DFT results

the reaction MoCl4* + Al* → MoCl3* + AlCl* on Mo(110) by rev-vdW-DF2 (remark: this method missed its lab check; the saddle is only one stage's, and another may be higher; DFT didn't follow the whole path; the top lies below the separated reactants or products) → activation barrier from the separately adsorbed reactants 0.56 eV
reaction Ir(Me-amd)* + O* → Ir(CH3NC(CH3)NCH2)* + OH* on Ir(111), Me-amd: N,N'-dimethylacetamidinate by RPBE//rev-vdW-DF2 → activation barrier from the separately adsorbed reactants 1.48 eV